Li2Co3O6 (space group C2/m, No. 12) by r²SCAN+U → highest magnetic moment on any atom 1.03 Bohr magnetons, saturation magnetization 0.00 T, energy of the lowest non-ferromagnetic order relative to the ferromagnetic state -5 meV per magnetic atom
NaNiInF6 (space group P312, No. 149) by r²SCAN+U → density 4.27 g/cm^3, decomposition energy ΔE_d (compound minus competing phases) 20 meV/atom
SrCo2H6 (space group P4/mmm, No. 123), double counting: fixed, kelvin: 600 by PBEsol+DMFT at 600 K with a fixed double counting → magnetic-ion PDOS normalized to the total DOS at the poorer DMFT gap edge (0 when the gap is absent or determined by a wide band) 0.0 %
Cs2LiLaBr6 (space group P-3m1) by r²SCAN+rVV10 → magnetic moment per atom 0.00 Bohr magnetons per atom